{"compound": "nickel monoaluminide", "space_group": "Pm-3m", "system": "dissolved La, Δμi ≤ 0 and vacancy E_f ≥ 0 as the only bounds on the rich limits, no limits from other compounds", "method": "optB86b-vdW on r²SCAN geometries", "remark": "the same calculation in r2SCAN missed its lab check; may not be converged with the cell's size; this route is in doubt", "activation energy for Ni-vacancy-mediated diffusion at equilibrium under Ni-rich conditions, referenced to the most stable site [eV]": 5.63, "equilibrium activation energy for diffusion by the Ni vacancy mechanism, relative to its most stable site (Al-rich limit) [eV]": 2.43}
{"compound": "dinickel silicide", "space_group": "Pnma", "system": "dissolved Y, Δμi ≤ 0 and vacancy E_f ≥ 0 as the only bounds on the rich limits, no limits from other compounds", "method": "PBEsol on r²SCAN geometries", "remark": "the same calculation in r2SCAN missed its lab check; this route is in doubt", "activation energy for Ni-vacancy-mediated diffusion at equilibrium under Ni-rich conditions, referenced to the most stable site [eV]": 4.10, "equilibrium activation energy for diffusion by the Ni vacancy mechanism, relative to its most stable site (Si-rich limit) [eV]": 1.38}
{"compound": "nickel disilicide", "space_group": "Fm-3m", "system": "dissolved Ti, Δμi ≤ 0 and vacancy E_f ≥ 0 as the only bounds on the rich limits, no limits from other compounds", "method": "optB86b-vdW on r²SCAN geometries", "remark": "the same calculation in r2SCAN missed its lab check; this route is in doubt", "activation energy for Ni-vacancy-mediated diffusion at equilibrium under Ni-rich conditions, referenced to the most stable site [eV]": 6.32, "equilibrium activation energy for diffusion by the Ni vacancy mechanism, relative to its most stable site (Si-rich limit) [eV]": 3.90}
{"compound": "trinickel silicide", "space_group": "Pm-3m", "system": "dissolved Pt, Δμi ≤ 0 and vacancy E_f ≥ 0 as the only bounds on the rich limits, no limits from other compounds", "method": "r2SCAN", "remark": "this method missed its lab check; this route is in doubt", "activation energy for Ni-vacancy-mediated diffusion at equilibrium under Ni-rich conditions, referenced to the most stable site [eV]": 2.57, "equilibrium activation energy for diffusion by the Ni vacancy mechanism, relative to its most stable site (Si-rich limit) [eV]": 1.99}
{"compound": "nickel monosilicide", "space_group": "Pnma", "system": "dissolved Rh, Δμi ≤ 0 and vacancy E_f ≥ 0 as the only bounds on the rich limits, no limits from other compounds", "method": "RPBE on r²SCAN geometries", "remark": "the same calculation in r2SCAN missed its lab check", "activation energy for Ni-vacancy-mediated diffusion at equilibrium under Ni-rich conditions, referenced to the most stable site [eV]": 4.19, "equilibrium activation energy for diffusion by the Ni vacancy mechanism, relative to its most stable site (Si-rich limit) [eV]": 3.27}
{"compound": "Al3Ni2", "space_group": "P-3m1", "system": "dissolved Mn, Δμi ≤ 0 and vacancy E_f ≥ 0 as the only bounds on the rich limits, no limits from other compounds", "method": "r2SCAN", "remark": "this method missed its lab check; this route is in doubt", "activation energy for Ni-vacancy-mediated diffusion at equilibrium under Ni-rich conditions, referenced to the most stable site [eV]": 6.35, "equilibrium activation energy for diffusion by the Al vacancy mechanism, relative to its most stable site (Ni-rich limit) [eV]": 2.88, "equilibrium activation energy for diffusion by the Ni vacancy mechanism, relative to its most stable site (Al-rich limit) [eV]": 3.01, "activation energy for Al-vacancy-mediated diffusion at equilibrium under Al-rich conditions, referenced to the most stable site [eV]": 4.86}